Computed values

1. CoS2 (cobalt disulphide) [Pa-3, No. 205], (0 0 1) surface plane, 5.4 Å film: GGA-PBEsol γ_surf 0.63 J/m2
2. CuC3NH4I [P-1, No. 2], 2D slab, 2 layers: rVV10 electron affinity χ 3.66 eV
3. Rb2Cu2TiS4 [P42/mcm, No. 132], In at the Ti position, 1 in 4: r²SCAN+D3(BJ) (remark: doubtful: the moment doesn't fit the electron count, so bands are partly filled on this k-mesh) M_tot per cell 0.856 μ_B, highest spin moment of any atom 0.092 μ_B
4. HgZn2S2Se [P3m1, No. 156]: GGA-PBEsol calculated energy band gap 0.54 eV
5. SrLa4Te5 [I4/mmm, No. 139]: HSEsol calculated energy band gap 0.00 eV
6. NbV3Te8 [R-3m, No. 166], 2D slab, 1 layer: HSE06+D3(BJ) net magnetization 0.38 Bohr magnetons per atom
7. double perovskite Ba2YOsO6, Zr at the Y position, 1 in 4: r²SCAN (remark: not the ground state) M_tot per cell 11 μ_B
8. Sr2NiO3Cl [P4/nmm, No. 129], (1 0 0) surface plane, 9.5 Å film: PBEsol+DMFT maximum long-time d-shell magnetic moment in the paramagnetic phase 1.159 μ_B, largest equal-time local magnetic moment of any d shell 1.504 μ_B, mass enhancement factor 3.272
9. Ge2S3Se [Cm, No. 8], Te at the Se position, 1 in 6: PBEsol+D3(BJ) (remark: doubtful: it includes the strain energy of another functional's geometry) substitution energy E_sub 0.57 eV
10. HgZnSe2, (100) film, about 11 Å thick ({10-10} on the underlying hexagonal axes): r²SCAN ionization potential 5.71 eV
11. La2PbSnO6 [R3, No. 146]: MACE-MPA-0 (machine-learned potential) Voigt–Reuss–Hill shear modulus 32.68 GPa, isotropic Young's modulus in the Voigt–Reuss–Hill (VRH) scheme 88.46 GPa, C11 173.9 GPa, C12 107.3 GPa, C13 76.98 GPa, C33 99.48 GPa
12. LaAgAl4Ge2 [R-3m, No. 166], (10-10) surface plane, 6.1 Å film: HISS calculated energy band gap 0.00 eV
13. Ca3Al2O6 (C3A) [I4/mmm, No. 139], (1 0 1) surface plane, 10.8 Å film: r²SCAN ionization potential 5.03 eV
14. RhGeO4 [Cmmm, No. 65]: GGA-PBEsol V/N 9.9 Å³/atom
15. YScInAl [F-43m, No. 216], neutral Y-site vacancy, 32-atom cell, from the pure elements: r²SCAN energy of formation 1.01 eV
16. Al6BAs7 [R3m, No. 160]: LDA calculated widest band gap in the vicinity of the Fermi level 0.391 eV, calculated E_gap (HOMO-LUMO) 0.391 eV
17. Ba2HfSe4 [P21/m, No. 11]: GGA-PBEsol heat of formation -1.71 eV/atom
18. Pt2Pd8Sn [C2/m], (001) surface, 17.8 Å film: r²SCAN avg. NN distance rNN 2.725 angstrom, film thickness measured between the outermost atomic centers 17.16 angstrom, min. internuclear distance 2.648 angstrom
19. BaMg6Ag2 [P4/mmm], neutral Mg-on-Ag antisite, 36-atom cell: r²SCAN mean radial shift ⟨Δr⟩ of the defect's first neighbours (negative if inward) 0.068 angstrom, maximum displacement of a host atom from its unrelaxed position 0.098 angstrom
20. TaWMo2 [Imm2, No. 44], (0 1 0) surface plane, 6.7 Å film: EAM (force field) γ_surf 2.27 J/m2
21. Sr2PdO4 [Pbam, No. 55], (0 1 0) surface plane, 14.6 Å film: OFR2 ionization potential 3.53 eV
22. Zr6InAl [P4/mmm], Zn substituting for In, 1 in 4: r²SCAN substitution energy E_sub 0.64 eV
23. YSc2In3N6 [P4/mmm], neutral In vacancy (site 1 of 2), 48-atom cell, from the pure elements: GGA-PBEsol energy of formation 4.58 eV
24. SrRhO6I [P312], neutral F interstitial, 27-atom cell: DD-RSH-CAM (remark: doubtful) calculated widest band gap in the vicinity of the Fermi level 2.273 eV
25. RbCaH6N3 [C2/c], neutral N vacancy (4-fold site), 44-atom cell: GGA-PBEsol mean radial shift ⟨Δr⟩ of the defect's first neighbours (negative if inward) -0.522 angstrom, maximum displacement of a host atom from its unrelaxed position 0.586 angstrom
26. Mg3TiZn8 [P3m1, No. 156]: GGA-PBEsol density of states within about 0.4 eV of the Fermi energy 0.523 states/eV per atom
27. LuBiO4 [C2/c, No. 15], (0 1 0) surface plane, 16.4 Å film: HSE avg. NN distance rNN 2.044 angstrom, film thickness measured between the outermost atomic centers 15.83 angstrom, min. internuclear distance 1.986 angstrom
28. Zr4MnRh3 [P4/mmm], (110) surface, 11.4 Å film: HSE (remark: doubtful: it includes the strain energy of another functional's geometry) γ_surf 1.08 J/m2
29. beta-silver gallate, (1 0 0) surface plane, 10.9 Å film: HSE electron affinity χ 4.68 eV
30. Sc2CuAg3 [P4mm, No. 99]: HSE calculated energy band gap 0.00 eV
31. LaPd5Al2 [I4/mmm, No. 139]: r²SCAN density of states within about 0.4 eV of the Fermi energy 0.283 states/eV per atom
32. Mg2Ag2In [P4/mbm, No. 127], (1 0 0) surface plane, 11.3 Å film: HISS (remark: doubtful) density of states within about 0.2 eV of the Fermi energy 0.269 states/eV per atom